{"compound": "Ar at the Σ17 (530)[001] symmetric tilt boundary in bcc Mo", "system": "substituting for Mo 1.4 Å from the boundary plane, one solute atom per 0.87 nm²", "method": "r²SCAN", "remark": "this method missed its lab check", "segregation energy from a substitutional site in bulk Mo (negative if bound) [eV]": -2.03}